Calculated properties

According to r2SCAN+U, CuBe3CoO5 in P63mc has a density of 4.76 g/cm³ and an energy above competing phases of 18 meV/atom.
At the r²SCAN level, tetragonal GaBeSiBN4 in I-4 shows a density of 4.33 g/cm³, an energy above competing phases of 129 meV/atom and a cohesive energy of 5.64 eV/atom.
According to r²SCAN, KNi8Be4P3 in P4/mmm has a density of 5.42 g/cm³, an energy above competing phases of 64 meV/atom, a cohesive energy of 4.42 eV/atom and a states at Fermi level of 0.39 per eV per atom.
At the r²SCAN level, CsTi24Ta6Ga9C18O6 in P-62m shows a density of 6.48 g/cm³, an energy above competing phases of 45 meV/atom, a cohesive energy of 6.52 eV/atom and a states at Fermi level of 0.28 per eV per atom.
According to r²SCAN, cubic Cu2Pd3S in P4_132 has a density of 8.97 g/cm³, an energy above competing phases of 166 meV/atom, a cohesive energy of 3.91 eV/atom and a states at Fermi level of 0.44 per eV per atom.
At the r²SCAN level, Na2HfNbSi2O8(PO4) in Cc shows a density of 3.87 g/cm³, an energy above competing phases of 36 meV/atom and a cohesive energy of 6.15 eV/atom.
According to r2SCAN+rVV10, triclinic CsC8Te in P-1 has a density of 3.11 g/cm³, an energy above competing phases of 61 meV/atom, a cohesive energy of 6.66 eV/atom and a states at Fermi level of 0.14 per eV per atom.
At the r²SCAN level, Cs7Pd12S16 in Pmm2 shows a density of 4.66 g/cm³, an energy above competing phases of 23 meV/atom, a cohesive energy of 3.72 eV/atom and a states at Fermi level of 0.52 per eV per atom.
According to HSE, CsTaW3O12 in R-3 has a density of 6.37 g/cm³ and an energy above competing phases of 5 meV/atom.
According to r2SCAN+D4, triclinic Li3Cu(C5H4O3N2)(C6H4O3N)2(C7H4O3)·4H2O in P1 has a density of 1.75 g/cm³ and an energy above competing phases of 180 meV/atom.
At the r²SCAN level, monoclinic Nb8InSr3O16 in P2_1/m shows a density of 5.84 g/cm³, an energy above competing phases of 51 meV/atom, a cohesive energy of 6.47 eV/atom and a states at Fermi level of 0.08 per eV per atom.
According to GGA-PBEsol, trigonal Ti13C12Bi in P3m1 has a density of 5.83 g/cm³, an energy above competing phases of 28 meV/atom and a states at Fermi level of 0.16 per eV per atom.